Computed values

A nanosheet of BN (boron nitride) was studied in PBEsol, where its electron affinity equals 1.24 eV. Within PBEsol, a nanosheet of ScSbTe3 (remark: doubtful) is found to have an electron affinity of 3.49 eV. A nanosheet of BiSn2PCl2 was studied in r2SCAN+SOC (remark: doubtful), where its electron affinity equals 4.04 eV. A sheet of BeSiCSe was studied in PBE (remark: doubtful), where its electron affinity equals 4.30 eV. A nanosheet of H2CdO2 (strained -1% along both in-plane axes) was studied in r²SCAN, where its electron affinity equals 1.74 eV. A sheet of In2SeS (-1% biaxial strain in its plane) was studied in PBE (remark: doubtful), where its electron affinity equals 4.59 eV. A nanosheet of SnO (stannous oxide) (in the PbO lattice) was studied in r²SCAN, where its electron affinity equals 2.70 eV. Within rev-vdW-DF2, a nanosheet of Bi3SbTe6 (uniaxial strain of +0.5% parallel to the shortest primitive vector) (remark: doubtful) is found to have an electron affinity of 4.61 eV. Within HSE06@PBE, a nanosheet of ZrSSe (remark: doubtful) is found to have an electron affinity of 4.72 eV. A nanosheet of GeSb2Te4 (GST124) was studied in LAK, where its electron affinity equals 4.16 eV. Within r²SCAN, a nanosheet of AuHO2 (uniaxial strain of +0.75% parallel to the shortest primitive vector) (remark: doubtful) is found to have an electron affinity of 5.10 eV. Within optB88-vdW, a nanosheet of SnZrS4 is found to have an electron affinity of 6.41 eV. Within HSE06@PBE, a sheet of TlGaSeTe (remark: doubtful) is found to have an electron affinity of 3.58 eV. A nanosheet of ordered GeSe0.5Te0.5 (-1% in-plane uniaxial strain perpendicular to the shortest lattice vector) was studied in LDA+SOC, where its electron affinity equals 3.89 eV. A nanosheet of ordered In0.5Ga0.5S was studied in PBEsol (remark: doubtful), where its electron affinity equals 4.21 eV. Within PBEsol, a nanosheet of WSe2 (tungsten diselenide) (strained +1% along both in-plane axes) is found to have an electron affinity of 3.60 eV. A nanosheet of PTeAsSe2 was studied in r²SCAN (remark: doubtful), where its electron affinity equals 4.62 eV. Within TPSS, a nanosheet of CdBr2 (cadmium(II) bromide) is found to have an electron affinity of 4.02 eV. A nanosheet of ordered AlSe0.5S0.5 was studied in PBEsol+SOC, where its electron affinity equals 4.08 eV. Within HSE06, a sheet of WMoTe4 (-1.6% biaxial strain in its plane) is found to have an electron affinity of 3.41 eV. Within r²SCAN, a nanosheet of ordered Sb2Se1.5Te1.5 (strained +1.5% along both in-plane axes) (remark: doubtful) is found to have an electron affinity of 4.43 eV. Within HSE06@PBE, a nanosheet of PtO2 (platinum(IV) oxide) (strained +1.6% along both in-plane axes) is found to have an electron affinity of 4.94 eV. Within LAK, a nanosheet of InTe (indium monotelluride) is found to have an electron affinity of 3.95 eV. Within PBE+D3, a sheet of InS (+2.4% biaxial strain in its plane) is found to have an electron affinity of 4.69 eV. A sheet of WMoS4 (+1% uniaxial strain in its plane, at right angles to a shortest lattice vector) was studied in PBEsol, where its electron affinity equals 4.10 eV. A nanosheet of ScSbSeTe2 was studied in RPBE (remark: doubtful), where its electron affinity equals 4.69 eV. A nanosheet of BAs (boron arsenide) was studied in HSE06@PBE, where its electron affinity equals 3.92 eV. Within HSE06@PBE, a nanosheet of Zn2PBr (uniaxially strained by +1.5% along a shortest lattice vector, transverse dimensions unchanged) (remark: doubtful) is found to have an electron affinity of 3.66 eV. Within rSCAN, a nanosheet of InSbSeTe2 (in the BiSbSeTe2 lattice) (remark: doubtful) is found to have an electron affinity of 4.51 eV. Within PBE, a sheet of WMoSe4 is found to have an electron affinity of 3.62 eV. Within PBE, a nanosheet of GaP (gallium(III) phosphide) is found to have an electron affinity of 4.12 eV. A sheet of Sn2PtSSe5 (+4.5% biaxial strain in its plane) was studied in LDA (remark: doubtful), where its electron affinity equals 5.16 eV.